PET-OMAD-S (machine-learned potential) run on GaBP2 in R3m, rhombohedral finished: lowest zone-center optical phonon frequency (negative if imaginary) = 114.5 cm-1
MACE-MPA-0 (machine-learned potential) run on MnCoPtPd in Pmmm, orthorhombic finished: lowest zone-center optical phonon frequency (negative if imaginary) = 105.7 cm-1